Simulation summary

DFT-PBEsol gives CdZnTe₂ (P3m1) (+0.8% uniaxial deformation along [1-100]) an a of 4.445 Å, a length of lattice vector c of 7.313 Å, a density ρ of 5.779 g/cm3, an average nearest-neighbor distance of 2.680 Å, a minimum distance from Cd to its nearest neighbors of 2.776 Å and a maximum first-shell bond length around cadmium of 2.801 Å. DFT-PBEsol predicts that Ni₃Al₄ (C2/m) has an a of 11.29 Å, a length of lattice vector b of 3.841 Å, a length of lattice vector c of 4.751 Å, a density ρ of 4.806 g/cm3, an average nearest-neighbor distance of 2.392 Å and a β angle of the conventional unit cell of 107.7 deg. DFT (LDA) predicts that Ga₅Al₃As₄Sb₄ (Cm) (-1% uniaxial deformation along [100]) has an a of 27.82 Å, a length of lattice vector b of 4.134 Å, a length of lattice vector c of 7.154 Å, a density ρ of 5.067 g/cm3, an average nearest-neighbor distance of 2.490 Å and a minimum distance from Sb to its nearest neighbors of 2.552 Å. DFT-PBE gives cubic perovskite BaMoO3 (Pm-3m) an a of 4.065 Å, a density ρ of 6.954 g/cm3 and an average nearest-neighbor distance of 2.201 Å. As measured, it has a = 4.04 Å (perovskite type) and a density of 7.079 g/cm³ (perovskite type, X-ray cell volume). DFT-PBE predicts that InGaAlN3 (Imm2) has an a of 3.070 Å, a length of lattice vector b of 4.406 Å, a length of lattice vector c of 9.330 Å, a density ρ of 6.672 g/cm3 and an average nearest-neighbor distance of 2.088 Å. DFT-PBEsol predicts that Na₄Au₃ (Cmmm) ((001) biaxial strain, ε = +1%) has an a of 5.007 Å, a length of lattice vector b of 20.21 Å, a length of lattice vector c of 2.830 Å, a density ρ of 7.917 g/cm3, an average nearest-neighbor distance of 2.830 Å and a minimum distance from Au to its nearest neighbors of 2.830 Å. DFT-PBEsol predicts that Ge₂SeTe (R-3m) has an a of 4.059 Å, a length of lattice vector c of 19.81 Å, a density ρ of 6.200 g/cm3 and an average nearest-neighbor distance of 2.836 Å. DFT-PBE predicts that Cs₂ZrF₄Br₂ (P4/mmm) (+2% uniaxial deformation along [001]) has an a of 4.516 Å, a length of lattice vector c of 12.58 Å, a density ρ of 3.837 g/cm3, an average nearest-neighbor distance of 2.630 Å, a minimum distance from Zr to its nearest neighbors of 1.983 Å and a maximum first-shell bond length around zirconium of 1.983 Å. rVV10 predicts that FeBr₃ (R-3) ((0001) biaxial strain, ε = +2.4%) has an a of 6.636 Å, a length of lattice vector c of 17.63 Å, a density ρ of 4.379 g/cm3, an average nearest-neighbor distance of 2.480 Å, a minimum distance from Fe to its nearest neighbors of 2.480 Å and a maximum first-shell bond length around iron of 2.701 Å. As measured, unstrained FeBr3 (hexagonal, R-3) has a density of 4.5 g/cm³. As measured, unstrained FeBr3 (α-TiCl3 type, R-3) has a = 6.42, c = 18.4 Å (X-ray diffraction). DFT-PBE predicts that HfZrGeSiO₈ (I-4) ((001) biaxial strain, ε = +1.6%) has an a of 4.914 Å, a length of lattice vector c of 10.48 Å, a density ρ of 6.538 g/cm3, an average nearest-neighbor distance of 1.815 Å, a minimum distance from O to its nearest neighbors of 1.683 Å and a maximum first-shell bond length around oxygen of 1.799 Å. DFT-PBE gives Ni3Pd (Pmmn) (no spin) an a of 4.222 Å, a length of lattice vector b of 5.119 Å, a length of lattice vector c of 4.461 Å, a density ρ of 9.731 g/cm3 and an average nearest-neighbor distance of 2.503 Å. DFT-PBE predicts that 21R-SiC (R3m) (+1.2% biaxial strain in the (0001) plane) has an a of 3.132 Å, a length of lattice vector c of 53.02 Å, a density ρ of 3.104 g/cm3, an average nearest-neighbor distance of 1.902 Å, a minimum distance from Si to its nearest neighbors of 1.900 Å and a maximum first-shell bond length around silicon of 1.914 Å. Experimentally, unstrained SiC (21R, R3m) has a = 3.08, c = 52.89 Å. Experimentally, unstrained SiC (α, P63mc) has a density of 3.2 g/cm³ (ceramic, sintered). DFT-PBEsol predicts that a nanosheet of CrSiTe₃ has an a of 6.722 Å, an average nearest-neighbor distance of 2.519 Å and a vertical height h between the lowest and highest atoms of 3.406 Å. DFT-PBEsol predicts that a nanosheet of Fe₂SSe has an a of 3.615 Å, a length of lattice vector b of 7.176 Å, an average nearest-neighbor distance of 2.175 Å, a vertical height h between the lowest and highest atoms of 2.795 Å and a maximum first-shell bond length around iron of 2.571 Å. DFT (LDA) gives HfTi₃AlN₃ (P-3m1) (-1% uniaxial deformation along [0001]) an a of 3.002 Å, a length of lattice vector c of 23.26 Å, a density ρ of 7.156 g/cm3, an average nearest-neighbor distance of 2.176 Å, a minimum distance from N to its nearest neighbors of 2.049 Å and a maximum first-shell bond length around nitrogen of 2.167 Å. PBE+U predicts that Sr2CrFeO5 (Fmm2) has an a of 7.862 Å, a length of lattice vector b of 8.003 Å and a length of lattice vector c of 16.23 Å. DFT-PBE predicts that PbSnTe2 (R-3m) has an a of 4.587 Å, a length of lattice vector c of 22.50 Å, a density ρ of 7.059 g/cm3 and an average nearest-neighbor distance of 3.228 Å. DFT (r2SCAN) gives TiTaNbN3 (Imm2) (+1.2% biaxial strain in the (010) plane) an a of 3.097 Å, a length of lattice vector b of 4.320 Å, a length of lattice vector c of 9.450 Å, a density ρ of 9.555 g/cm3, an average nearest-neighbor distance of 2.138 Å and a minimum distance from Ta to its nearest neighbors of 2.173 Å. DFT (LDA) predicts that BeAl (P-6m2) has an a of 2.688 Å, a length of lattice vector c of 3.923 Å, a density ρ of 2.434 g/cm3, an average nearest-neighbor distance of 2.501 Å, a minimum distance from Be to its nearest neighbors of 2.501 Å and a maximum first-shell bond length around beryllium of 2.688 Å. DFT-PBEsol gives NbZrO4 (P-4m2) (-1.2% biaxial strain in the (001) plane) an a of 3.516 Å, a length of lattice vector c of 5.093 Å, a density ρ of 6.545 g/cm3, an average nearest-neighbor distance of 2.046 Å, a minimum distance from Zr to its nearest neighbors of 2.063 Å and a maximum first-shell bond length around zirconium of 2.063 Å. PBE+D3(BJ) predicts that kochkarite (PbBi₄Te₇) ((0001) biaxial strain, ε = +0.75%) has an a of 4.442 Å, a length of lattice vector c of 23.62 Å, a density ρ of 7.964 g/cm3, an average nearest-neighbor distance of 3.123 Å, a minimum distance from Bi to its nearest neighbors of 3.072 Å and a maximum first-shell bond length around bismuth of 3.250 Å. When unstrained PbBi4Te7 (kochkarite, P-3m1) is measured, the density is 7.89 g/cm³ (calculated from X-ray cell). When unstrained PbBi4Te7 (GeSb4Te7 type, trigonal, P-3m1) is measured, a = 4.44 Å (cell with tripled c axis). DFT-PBE gives ZrW₄Ti₃Si₈ (Pm) (-1.5% uniaxial deformation along [100]) an a of 6.022 Å, a length of lattice vector b of 4.033 Å, a length of lattice vector c of 9.791 Å, a density ρ of 8.344 g/cm3, an average nearest-neighbor distance of 2.531 Å and a minimum distance from Si to its nearest neighbors of 2.497 Å. DFT-PBE predicts that PtPdCo2Si4 (Pm) (-2% uniaxial strain along [010]) has an a of 5.347 Å, a length of lattice vector b of 3.348 Å, a length of lattice vector c of 5.981 Å, a density ρ of 8.245 g/cm3, an average nearest-neighbor distance of 2.325 Å and a minimum distance from Pt to its nearest neighbors of 2.435 Å. DFT-PBEsol gives GeSi3 (R3m) (-1% biaxial strain in the (0001) plane) an a of 3.849 Å, a length of lattice vector c of 19.12 Å, a density ρ of 3.185 g/cm3, an average nearest-neighbor distance of 2.358 Å, a minimum distance from Si to its nearest neighbors of 2.350 Å and a maximum first-shell bond length around silicon of 2.406 Å.